At the DFT-r2SCAN level, Sc2AlGaO6 (Cm) shows an energy of mixing from ScAlO3 and ScGaO3 in the Cm structure of -6.232 meV/atom.